Compound & Symmetry & Case & Theory & Remark & Result \\
\hline
B$_4$C & No. 8 & Ti interstitial & HSE06 & - & shortest Ti–B bond length, q = -2 2.01 Å \\
BN & No. 216 & Ti interstitial & r²SCAN & this charge state isn't settled & shortest Ti–B bond length, q = +1 1.87 Å \\